| formula | space group | theory | mean electron mass [electron masses] |
|---|---|---|---|
| RbMn3O6 | C2/m | r2SCAN+U | 2.80 |
| Nb2Pd3Se8 | Pbam | r²SCAN | 0.65 |